DFT results

[HSE06] orthorhombic Y6In5Ga [Cmmm], (1 0 0) facet, 7.8 Å film (remark: doubtful: it includes the strain energy of another functional's geometry): surface energy per unit area = 0.96 J/m^2
[PBEsol] TaSi [P213], (001) surface, 5.0 Å film: surface energy per unit area = 2.38 J/m^2
[BLYP] ScPt2In [Fm-3m], (110) surface, 11.5 Å film (remark: doubtful: it includes the strain energy of another functional's geometry): surface energy per unit area = 0.70 J/m^2
[PBEsol] triclinic Ti13Ni2 [P-1], (1 1 0) facet, 8.3 Å film: surface energy per unit area = 2.21 J/m^2